## chromium arsenate(010) [Pnma], outermost layer a half-occupied layer of Cr, subsurface O
r2SCAN+U results
offset of the empty surface band minimum below the bulk CBM: 0.55 eV
average surface stress (fxx + fyy)/2 (positive in tension): -0.9 N/m

## Ti-Ir compound Ti2Ir [I4/mmm], (001) surface plane, outermost layer a half-occupied layer of Ir, subsurface Ti
r2SCAN meta-GGA results
surface energy per unit area: 2.6 J m-2

## Y0.375Ca0.625TiO3 [Pnma], statistically disordered mixed crystal
r2SCAN+U results
mean absolute spin magnetic moment within Ti atomic spheres: 0.27 μB

## V0.75Cr0.25 [Im-3m], statistically disordered mixed crystal
r2SCAN meta-GGA results
E_form: 0.0 eV atom⁻¹